DFT results

When ScNb2B6 in P6/mmm is calculated with r2SCAN+D3(BJ), the DOS near E_F (about ±0.2 eV) is 0.207 states/eV per atom.
When Rb2HOCl in P2_1/m is calculated with r2SCAN, the E_form is -1.73 eV atom⁻¹.